With r2SCAN meta-GGA, we obtain for SmIr₄B₄ in P4₂/n, #86 a ratio of absorption cross-section to particle volume for a small sphere suspended in water at wavelengths of 400 to 700 nm of 11 μm²/μm³ and a ratio of absorption cross-section to particle volume for a small sphere suspended in water at wavelengths of 700 to 1350 nm of 4.9 μm²/μm³.
Calculations on La₂CuSi in Amm2, #38 with r2SCAN meta-GGA yield a C11 of 102 GPa, a C12 of 28.8 GPa, a C13 of 30.7 GPa, a C22 of 89.6 GPa, a C23 of 46.4 GPa and a C33 of 67.0 GPa.
With r2SCAN meta-GGA, we obtain for EuCuF₆ in R3̄, #148 a formation energy per atom of -2.77 eV/atom.
Calculations on Sr3LaV2O8 in Amm2 with r2SCAN+U yield a K0 of 144 GPa.
With r2SCAN meta-GGA, we obtain for BaSr2Pt9 in R-3m a dNN(Pt–Pt) of 2.68 angstrom, a NN Sr–Pt separation of 3.16 angstrom and a NN Ba–Pt separation of 3.20 angstrom.
Calculations on NbMo in Pm3̄m, #221 with r2SCAN meta-GGA yield an unscreened Drude ħω_p of 8.37 eV, a lowest bulk plasmon energy of 11.00 eV, a negative of the ratio of the real to the imaginary part of the permittivity at 633 nm of 0.17, a percentage of solar radiation absorbed by an opaque slab of 32 %, a daylight transmittance of a 10 nm film of 20 % and an interband ε2 averaged over 800–2500 nm of 31.
With r2SCAN+rVV10, we obtain for C12H8CuN4O2 in P-1 a formation energy per atom of -0.11 eV/atom.
Calculations on Pd₂Cu₁₃ in P1̄, #2 with r2SCAN meta-GGA yield a mean net atomic charge of Pd from Bader analysis of -0.38 e and a mean net atomic charge of Cu from Bader analysis of 0.06 e.